Calculated properties

* PtNi₂(100) surface (space group Immm), 5.3-Å-thick slab: GGA-PBE mean distance to the nearest neighbour 2.499 Å, distance between the film's outermost nuclei 3.774 Å, shortest distance between two atoms 2.490 Å